Q: What does GGA-PBE give for hexagonal ErFeCo$_{3}$B (space group #191)?
A: The V/N is 12.3 A^3/atom.

Q: What does HSE06@PBE give for hexagonal boron nitride (+1.6% uniaxial strain along [1-100], other dimensions held)?
A: The calculated band-gap energy is 4.69 eV.
As measured, unstrained BN (h-BN, P63/mmc) has a band gap of 5.97 eV (approximate).

Q: What does EAM (force field) give for tetragonal Pt$_{2}$Cu$_{3}$Al$_{5}$ (space group #123) (+0.75% biaxial strain in the (001) plane) (remark: doubtful: it relaxed to a cell whose proportions differ from the given one's by over 8%)?
A: The V/N is 15.1 A^3/atom.

Q: What does WC give for rhombohedral HgSnSe$_{2}$ (space group #166)?
A: The calculated band-gap energy is 0.00 eV.

Q: What does GGA-PBEsol give for monoclinic Mo$_{3}$Ru$_{3}$Al$_{5}$ (space group #8) (+2.4% biaxial strain in the (001) plane)?
A: The longest Ru bond length in the first coordination shell is 2.905 angstrom and the (001) out-of-plane strain is -2.646 %.

Q: What does GGA-PBE give for Nb2CrSi6 (space group C222)?
A: The bulk modulus B is 180 GPa.

Task: estimate the MACE-MPA-0 (machine-learned potential) result for cubic NaBi$_{3}$ (space group #221).
Answer: longitudinal sound speed in the polycrystalline material 2.577 km s⁻¹, S-wave velocity of the polycrystalline material 1.198 km s⁻¹ and Θ$_{D}$ (elastic) 128.5 K

Task: estimate the PBE+U result for orthorhombic AgFeGe$_{2}$O$_{6}$ (space group #21).
Answer: magnetization M 0.00 μ_B/atom

Q: What does GGA-PBEsol give for Pb4ZnS4Se (space group Cm)?
A: The calculated band-gap energy is 0.85 eV.

Q: What does r2SCAN+D3(BJ)-ATM give for orthorhombic MgZnHgTe$_{3}$ (space group #20)?
A: The effective mass of electrons is 0.12 m₀.

Task: estimate the GGA-PBE result for monoclinic Sn$_{3}$Ge$_{5}$ (space group #8) (+6.75% shear strain between [010] and [100]).
Answer: average DOS within approximately ±0.2 eV of the Fermi level 0.184 states/eV per atom, energy relative to the unstrained structure 8.954 meV atom⁻¹ and shear stress τ 1.505 GPa

Q: What does PBEsol+U give for KEuAu2Al2 (space group Cm) (remark: doubtful)?
A: The average DOS within approximately ±0.2 eV of the Fermi level is 0.412 states/eV per atom and the spin polarization near the Fermi level is -1.92 %.

Task: estimate the HSE06@PBE result for tetragonal Li$_{2}$SrTaNbO$_{7}$ (space group #107).
Answer: calculated band-gap energy 3.58 eV

Q: What does PET-MAD-S 1.6 (machine-learned potential) give for cubic K$_{2}$ZnZrO$_{4}$ (space group #216) (at 6 GPa)?
A: The V/N is 20.1 A^3/atom.

Task: estimate the GGA-PBEsol result for CaYAsS (space group P4/mmm).
Answer: V/N 23.1 A^3/atom

Q: What does GFN1-xTB (tight binding) give for monoclinic GeC$_{5}$Si$_{2}$ (space group #8) (-2% uniaxial strain along [100])?
A: The V/N is 9.8 A^3/atom.

Task: estimate the GGA-PBE result for trigonal ScAlN$_{2}$ (space group #156) (at 3 GPa).
Answer: lowest zone-centre optic mode frequency (negative when imaginary) 203.0 1/cm and mean high-frequency relative permittivity 5.865

Task: estimate the DFT-LDA result for tetragonal Ni$_{11}$Ge$_{2}$Se$_{4}$ (space group #99) (+2.4% biaxial strain in the (001) plane, other dimensions held).
Answer: average DOS within approximately ±0.4 eV of the Fermi level 0.749 states/eV per atom

Task: estimate the PET-OMat-S (machine-learned potential) result for FeCu (space group P4/mmm).
Answer: lowest zone-centre optic mode frequency (negative when imaginary) 68.70 1/cm

Task: estimate the GGA-PBEsol result for hexagonal BaSb$_{2}$ (space group #191).
Answer: average DOS within approximately ±0.2 eV of the Fermi level 0.549 states/eV per atom and average Fermi velocity 5.267 10⁵ m/s

Task: estimate the rev-vdW-DF2 result for tetragonal Sr$_{2}$ZrRuO$_{6}$ (space group #87) (+1.2% uniaxial strain along [100]).
Answer: calculated band-gap energy 0.00 eV

Task: estimate the HSE06@PBE result for monoclinic Ta$_{3}$NbO$_{10}$ (space group #6) (+1.5% shear strain between [100] and [001]).
Answer: calculated band-gap energy 4.00 eV

Q: What does GGA-PBEsol give for a 2D sheet of Ga$_{4}$Te$_{2}$SeS?
A: The calculated band-gap energy is 1.48 eV.

Q: What does DFT-LDA give for rhombohedral MnCoS$_{2}$ (space group #166) (+2% uniaxial strain along [0001], other dimensions held)?
A: The magnetization M is 1.09 μ_B/atom.